Simulation summary

monoclinic ZrO2 [P21/c], Pb on Zr's site, charge -1, spin 1/2, about C1 symmetry, nucleus: Zr with 7 O at 2.00 to 2.28 Å, 3.95 Å from the atom with the most spin by r2SCAN on HSE06 geometries (remark: this charge is never the stable one; the isotropic part is numerically unsure by about 3 MHz; the isotropic part lacks core polarization; in a test radical the isotropic part was over 25% off the all-electron value) → isotropic component of the ⁹¹Zr hyperfine tensor -2.70 MHz